| crystal | case | method | remark | intrinsic coercive field from the path's steepest slope (forward) [MV/cm] | intrinsic coercive field from the path's steepest slope (backward) [MV/cm] |
|---|---|---|---|---|---|
| wurtzite AlN with In on 4.17% of the cation sites and Lu on 4.17% of the cation sites | stress-free, one quasi-random Al44In2Lu2N48 cell, uniform polarization reversal through the layered hexagonal structure | GGA-PBEsol | the same calculation in r2SCAN+rVV10 missed its lab check; real films switch at far lower fields | 26.5 | 26.6 |